Computed values

formula; symmetry; case; method; remark; result
diamond cubic silicon; -; vanadium interstitial next to substitutional Au, charge +1, spin 1/2, about C2v symmetry, nucleus: Si with 4 Si at 2.34 to 2.36 Å, 4.81 Å from the atom with the most spin, mean of 2 alike; PBEsol on HSE06 geometries; "the ground state is unsure; may be spin-contaminated"; spin density integrated over the atom's Voronoi cell 0.013 electrons
bare Ru(0001); -; "C atom (bonded to 2 H, N and C; one of 4 alike) of intact adsorbed SiH2(NEt2)2, coverage 0.63 per nm²"; r2SCAN ΔSCF on r2SCAN+rVV10 geometries; "not checked against measurements; at best metastable, as a reacted form is lower"; "core-level C 1s binding-energy shift (relative to C bonded to 2 H, N and C in gaseous SiH2(NEt2)2, after adding the adsorbate-free surface's work function) -0.96 eV; initial-state part of the C 1s shift (relative to C bonded to 2 H, N and C in gaseous SiH2(NEt2)2, after adding the adsorbate-free surface's work function) 1.60 eV; final-state (screening) part of the C 1s shift (relative to C bonded to 2 H, N and C in gaseous SiH2(NEt2)2, after adding the adsorbate-free surface's work function) -2.56 eV"
one oxygen atom introduced into the amorphous Ru₅₀Zr₅₀ structure; -; in one cell, at the highest saddle of the easiest endless path, with nearby atoms Zr 2.07, Ru 2.11, Zr 2.19, Ru 2.34 Å away, without zero-point energy; RPBE on rescaled r2SCAN geometries; "not checked against measurements; for H in metallic glasses such barriers are mostly above the measured ones; a learned potential made the glass"; "energy barrier to permeation per permeating atom measured from gas-phase O₂ (S = 1) -2.23 eV; E_a,diff 1.73 eV"
aqueous cleavage of the Si-C bond of SiF3-CH=CH2 (a cluster model of a low-k film, as made or after a plasma) by acid hydrolysis with H3O⁺; -; 1 M etchant, 3 more waters treated explicitly, associative channel; PBE0-D3(BJ)/SMD//B3LYP-D4; "this method missed its lab check; no saddle was found, so a constrained structure stands in for it; in ωB97M-V/SMD it lies below a neighboring minimum, so is no barrier from that side; probably too high, as the hydronium must stay beside the bond"; Gibbs free energy change at 25 °C from the separated reactants to transition state 1 (Si-O bond-forming step) 52.8 kJ/mol
zinc-blende SiGe; F4̄3m; vacancy on the Si sublattice next to substitutional P on the Ge site, ordered alloy, q = +1, C3v; HSE06 at r2SCAN's lattice; -; average P–Si bond length (3 bonds of the defect P, 64-site supercell, single k-point) 2.305 Å
bare WC(0001), ending in W; -; ordered monolayer of the carboxylic acid C7H6O2 (R-COOH → RCOO* + ½ H2, R = phenyl), 4.55 molecules per nm², 2 per cell; BEEF-vdW on rev-vdW-DF2 geometries; "this kind of calculation missed its lab check; such changes were mostly too negative"; work function shift relative to the uncoated surface -1.78 eV
amorphous In-Ga oxide (In:Ga = 1:5); -; "O atom (bonded to 1 In and 2 Ga; 2.89 Å from the defect) at interstitial H (charge -1; as a hydroxyl; nearest metals Ga at 2.5 Å, Ga at 2.6 Å, Ga at 2.8 Å, Ga at 3.0 Å and Ga at 3.2 Å)"; r2SCAN; "not checked against measurements; a learned potential made the glass; metals trap two of the electrons, and in HSE06 such forms are almost never as stable as charge +1; includes a lasting rearrangement of the glass; without the cell's charged background, about 0.2 eV higher per unit of positive charge; with the core hole its sign may differ"; "initial-state O 1s core-level binding energy shift relative to the O average in the defect-free film -0.27 eV; O 1s binding energy shift without final-state effects, relative to the same atom in the absence of the defect 0.01 eV"
non-crystalline Ga-Zn oxide of metal composition Ga:Zn = 1:5; -; "Zn atom (bonded to 4 O; 2.52 Å from the defect) at an O vacancy holding two H (charge +2; as one H on metal and a hydroxyl; the missing O was bonded to 1 Ga and 3 Zn; nearest metals Ga at 1.8 Å, Zn at 1.9 Å, Zn at 2.5 Å, Ga at 3.2 Å and Zn at 3.2 Å)"; r2SCAN; "not checked against measurements; a learned potential made the glass; without the cell's charged background, about 0.2 eV higher per unit of positive charge; with the core hole its sign may differ"; "initial-state Zn 1s core-level binding energy shift relative to the Zn average in the defect-free film 0.54 eV; Zn 1s binding energy shift without final-state effects, relative to the same atom in the absence of the defect 0.27 eV"
α-cristobalite SiO₂(101) slab with 4.9 single Si–OH groups per square nanometer of surface; -; "reaction O-AlMe(OiPr)* + N2O → O-Al(OMe)(OiPr)* + N2 (oxidant's insertion; following O-H* + AlMe2(OiPr) → O-AlMe(OiPr)* + CH4; the grafted Al is bonded to one O and one OH of the surface), computational cell spanning 1.63 nm^2"; RPBE//r2SCAN+rVV10; not checked against measurements; "energy change on reactant adsorption (adsorbed minus separated) 0.10 eV; ΔE from infinitely separated reactants to infinitely separated products -2.76 eV; energy of reaction with all products still adsorbed, relative to the isolated reactants -2.69 eV; E_des of the gas-phase product -0.08 eV"
wurtzite-phase AlN(0001) film with top and bottom RuAl(110) electrodes shorted together; -; 8 cation planes thick, CsCl-type RuAl strained to fit the film, abrupt single-domain model, polarized from bottom to top, with one N moved from the film's outermost layer into the electrode at the top interface, one per 83 Å², neutral cell, planes counted from the interface that the polarization points away from; r2SCAN+rVV10; "not checked against measurements; the electrode is strained by up to 6.2%; an electrode reconstructed"; "local density of states at the Fermi energy in cation plane 7 0.0048 per eV per cation; local density of states at the Fermi energy in cation plane 8 0.022 per eV per cation"
bare Ir(111); -; ordered monolayer of the carboxylic acid C8H8O2 (R-COOH → RCOO* + ½ H2, R = benzyl), 5.24 molecules per nm², 2 per cell; rev-vdW-DF2; "this kind of calculation missed its lab check; such changes were mostly too negative"; work function shift relative to the uncoated surface -2.11 eV
Mn on the Si site at the tetragonal MoSi₂(110)/O-terminated α-quartz SiO₂(0001) coincidence interface; -; one solute atom per 1.59 nm², with SiO₂ strained 4.4% and 4% to fit a 9:7 surface-cell match at 19° rotation; PBEsol; "not checked against measurements; an idealized interface, with no sites tried inside the SiO2; the partner has distorted"; segregation energy at the most stable site, relative to a substitutional site in bulk MoSi₂ (negative = favorable segregation) -1.30 eV
pristine W(110); -; "C atom (bonded to 3 H and N; one of 9 alike) of intact adsorbed Ta(NMe2)5, surface concentration Γ = 0.88 nm⁻²"; r2SCAN on r2SCAN+rVV10 geometries; "partly dissociated, with a bond stretched by over 18%; at best metastable, as a reacted form is lower"; "ground-state Bader charge of C 0.25 e; final-state Bader charge of C, including the core-hole charge -0.82 e; number of electrons gained by the adsorbate on core-hole formation from Bader analysis, which overestimates the charge transfer 0.63; range of initial-state C 1s core-level shifts among like atoms (max − min) 0.58 eV"
polar orthorhombic (Pca21) Hf0.25Zr0.75O2 with Ti on 6.25% of the cation sites; -; stress-free, one quasi-random Zr23Hf7Ti2O64 cell, single domain, axis 1 the long one and 3 along the polarization as counted from fluorite; HSE06; not checked against measurements; "33 component of the piezoelectric stress tensor e -1.73 C m⁻²; 31 component of the piezoelectric stress tensor e -2.98 C m⁻²; 32 component of the piezoelectric stress tensor e -2.13 C m⁻²; 15 component of the piezoelectric stress tensor e -0.53 C m⁻²; 24 component of the piezoelectric stress tensor e 0.58 C m⁻²"
NiAl; Pm-3m; randomly placed V atoms on Al sites, 2.8 per 100 lattice sites, or 6% of the Al sites, begun with parallel moments, atoms at rest, averaged over directions, two spin channels in parallel; PBEsol + Kubo-Greenwood; spin mixing could raise it; "residual resistivity ρ_0 38.1 μΩ cm; residual resistivity per unit defect concentration 13 μΩ cm per % of sites"
Mo₂N (dimolybdenum nitride); I4₁/amd; substitutional vanadium on the Mo site; r2SCAN; "not checked against measurements; the host's order may not be its lowest; the perfect host can distort, which makes this less sure; the ideal crystal is unstable in this method"; defect formation energy of dissolved V, chemical potentials fixed by bulk V and bulk Mo -1.18 eV
the gas-phase protolysis Sc(Me-amd)Cp2 + HCOOH → Sc(Me-amd)(HCOO)Cp + CpH; -; Me-amd: N,N'-dimethylacetamidinate; PBE0-D3(BJ)//ωB97X-D3(BJ); the same calculation in ωB97M-V missed its lab check on activation energies; activation enthalpy ΔH‡ at 298 K for the singlet pathway from isolated reactants 12.0 kJ/mol
amorphous HfO2 on amorphous Al2O3; -; "Al atom (bonded to 5 O at 1.74 to 2.03 Å; 3.1 Å from the defect's centre; 0.9 Å into the amorphous Al2O3 from the interface) at an O vacancy with added H (charge +1; 0.5 Å into the amorphous HfO2 from the interface) in a stack"; r2SCAN ΔSCF on HSE06 geometries; "atoms' shifts narrowly missed their lab check; one small model of the interface; includes a wider rearrangement of the stack; atoms move off their sites; the frozen core made Al's shifts 12% off in test molecules"; Al 2p core-level shift with respect to the mean binding energy in the interior of a-Al₂O₃ without the defect -0.25 eV
adsorbed PH₃ on bare Re(0001); -; molecularly adsorbed at 0.95 per nm²; rev-vdW-DF2; "the same calculation in r2SCAN+rVV10 missed its lab check; at best metastable, as a reacted form is lower in r2SCAN+rVV10"; adsorption energy E_ads (negative = exothermic) -1.48 eV
amorphous In-Ga-Zn oxide (In:Ga:Zn = 3:1:1); -; "O atom (bonded to 2 In, 1 Ga and 1 Zn; 3.78 Å from the defect) at an O vacancy with one H 2.8 Å away (charge -1; as H on metal; the missing O was bonded to 3 In; the metals nearest to the vacant site are In at 1.6 Å, In at 1.8 Å, In at 2.3 Å, In at 3.2 Å and Ga at 3.6 Å)"; r2SCAN; "not checked against measurements; a learned potential made the glass; it may ionize in a larger cell; metals trap two of the electrons, and in HSE06 such forms are almost never as stable as charge +1; without the cell's charged background, about 0.2 eV higher per unit of positive charge; with the core hole its sign may differ"; "initial-state O 1s core-level binding energy shift relative to the O average in the defect-free film 0.62 eV; O 1s binding energy shift without final-state effects, relative to the same atom in the absence of the defect -0.02 eV"
second transition state in the aqueous cleavage of the Ti-N bond of TiF3-NH2 (a cluster model of the oxidised surface of a nitride of Ti) by HO2⁻ (keeping its O-O bond); -; "3 further explicit waters, etchant at 1 mol/L, a path on which the metal first binds the new group; at this point: Ti-N breaks"; ωB97M-V/SMD//B3LYP-D4; -; "Ti-N Wiberg bond order (bond to the leaving group) 0.15; q_IAO(central Ti) 1.46 e; leaving N atom charge (IAO) -0.85 e"
amorphous 1:4:1 indium-gallium-zinc oxide; -; O atom (neighbours Ga at 1.82 Å (which has 4 O), Ga at 1.98 Å (5 O), In at 2.22 Å (5 O)), quenched sample no. 7, free of defects, convolved with a 1 eV broadening function, energies calibrated on the observed peak of ZnO; LAK with a full core hole on r2SCAN geometries; "not checked against measurements; a learned potential made the glass"; "O K-edge absorption cross section at the 1st of 3 peaks 1.00 Mb; O K-edge absorption cross section at the 2nd of 3 peaks 0.69 Mb; O K-edge absorption cross section at the 3rd of 3 peaks 0.48 Mb"
CoTi intermetallic; Pm3̄m; one C atom captured by the Ti monovacancy, C surrounded by 2 Co and 4 Ti, one Co atom transferred from the Co to the Ti sublattice; PBEsol on rescaled r2SCAN geometries; "not checked against measurements; run without spin, though r2SCAN and PBEsol would make the crystal ferromagnetic; the whole cell distorts, so it may depend much on the cell's size; the whole cell distorts around the lone vacancy, so it may depend much on the cell's size; a site further from the vacancy may bind it more; the lone vacancy reconstructs, with one Co atom moved from its own site to a site of Ti"; "binding energy of interstitial carbon to the vacancy excluding ZPE (positive for attraction) 0.13 eV; zero-point-corrected vacancy binding energy E_bind of interstitial C (ZPE from r2SCAN, positive when binding is favorable) 0.13 eV"
H₃PO₄-mediated hydrolytic Ge–Ge scission of Ge(OH)₃-GeH₃, a cluster model for germanium, in water; -; 1 M etchant, 3 more waters treated explicitly, associative channel; PBE0-D3(BJ)/SMD//B3LYP-D4; this method missed its lab check; "G_rel of the reactant complex (RC) at 25 °C, with the infinitely separated reactants set to zero 15.2 kJ/mol; relative Gibbs energy of intermediate 1 (adduct, 25 °C, separated reactants = 0) 48.0 kJ/mol; ΔG(separated reactants → TS2) for Ge–O bond formation with transfer of H at 25 °C 102.5 kJ/mol; Gibbs energy ΔG of the 2nd intermediate (addition complex) relative to the infinitely separated reactants at 25 °C 99.9 kJ/mol; free energy at 25 °C of the third activated complex (cleavage of the Ge-O bond) with the separated reactants taken as zero 123.3 kJ/mol; G_rel of the 3rd intermediate (adduct, T = 25 °C, zero at isolated reactants) 54.9 kJ/mol"
non-crystalline In-Zn oxide of metal composition In:Zn = 2:1; -; "Zn atom (bonded to 4 O; 3.98 Å from the defect) at interstitial H (charge +1; as a hydroxyl; nearest metals In at 2.6 Å, In at 2.7 Å, In at 3.0 Å, In at 3.1 Å and In at 3.1 Å)"; r2SCAN; "not checked against measurements; a learned potential made the glass; includes a lasting rearrangement of the glass; without the cell's charged background, about 0.2 eV higher per unit of positive charge; with the core hole its sign may differ"; "initial-state Zn 1s core-level binding energy shift relative to the Zn average in the defect-free film -0.34 eV; Zn 1s binding energy shift without final-state effects, relative to the same atom in the absence of the defect 0.13 eV"
conversion of adsorbed 1,3-cyclohexadiene into cyclo[CH₂CHCHCHCHCH]* and H* on Mo(110) precovered with 1.7 C₆H₆/nm²; -; 1.75 nm² cell, chd: 1,3-cyclohexadiene; r2SCAN+rVV10//rev-vdW-DF2; the same calculation in rev-vdW-DF2 missed its lab check on clean surfaces' barriers; activation energy from the adsorbed reactant 0.32 eV
gas-phase conversion of TiBr₃F to TiBr₂F₂ via protonolysis by HF with release of HBr; -; -; r2SCAN-D4//ωB97X-D3(BJ); the same calculation in ωB97M-V missed its lab check on transition metals' reaction enthalpies; enthalpy of reaction at 298 K -28.0 kJ/mol
As substituting for Si at the coincidence interface of B20 CoSi(001) with Ti(0001); -; one solute atom per 1.15 nm², matched at 6:15 surface cells, rotated by 0°, Ti strained by 3.4% and -0.5%; r2SCAN; "this method missed its lab check; an idealized interface, with no sites tried inside the Ti; the partner has distorted; r2SCAN probably overstates its magnetism; a lower structure may exist; a lower, rearranged form isn't counted; may not be fully relaxed; the host has moments that may be an artifact; the interface was relaxed in a higher electronic state; the conductor would break within itself first"; "ΔW_sep per solute atom (Rice-Wang), solute on the Ti fracture surface, negative for embrittlement -0.76 eV; segregation-induced change in ideal work of fracture per unit area, solute ending up on the Ti fracture surface -0.11 J m⁻²"
Zn₄SeS₃; P4̄3m; Pd interstitial, ordered alloy; r2SCAN with HSE06 band edges; "a lower state may be missing; less sure for a partly filled d or f shell; the host's gap may be too narrow"; "charge-state transition level (0/+) referenced to the VBM 0.94 eV; charge-state transition level (0/+) under the CBM 2.09 eV"
MFM capacitor at V = 0 (film: Pca21 Hf₀.₅Zr₀.₅O₂ (001), both electrodes: TaN (111) with Ta termination); -; 8 cation planes thick, ordered alloy, rock-salt TaN strained to fit the film, abrupt single-domain model, polarization counted from cubic fluorite, with 1 O added for each outermost cation at its top interface, polarized away from the top interface; PBEsol on r2SCAN+rVV10 geometries; the same calculation in HSE06 missed its lab check; "conduction-band offset from the electrode Fermi level (P away from the interface) 0.71 eV; electron SBH at the interface on the head side of the polarization vector 1.55 eV; hole Schottky barrier height with polarization pointing away from the interface 3.35 eV; hole Schottky barrier height with polarization pointing toward the interface 2.51 eV"
HfO2; Pca21; Y on Hf's site next to Y on Hf's site, charge -1, spin 1/2, about C1 symmetry, nucleus: Hf with 7 O at 2.05 to 2.21 Å, 2.12 Å from the atom with the most spin; r2SCAN on HSE06 geometries; "this charge is never the stable one; the electron may be partly the host's own; the isotropic part lacks core polarization"; "¹⁷⁷Hf Fermi contact hyperfine interaction -18.0 MHz; ¹⁷⁷Hf anisotropic hyperfine parameter b (A∥ = a + 2b) -0.59 MHz"
sphalerite zinc selenide; -; vacancy on the Se sublattice next to substitutional N on the Se site, charge -1, Cs symmetry, local vibrational mode: the 4th highest of 4, mostly of atoms other than the defect's N; r2SCAN; "the structure may be metastable in r2SCAN; may lie within the host's longitudinal optical band"; "kinetic energy distribution (KED) fraction for one zinc atom 1.92 Å from the defect's nitrogen 0.27; fraction of the mode's kinetic energy on a Zn atom 1.98 Å from the defect's N atom (larger fraction of 2 such atoms) 0.18; squared amplitude of the normalised mass-weighted eigenvector on a Zn atom 1.98 Å from the defect N, smaller of 2 such values 0.18; kinetic energy distribution (KED) fraction for one zinc atom 1.99 Å from the defect's nitrogen 0.17"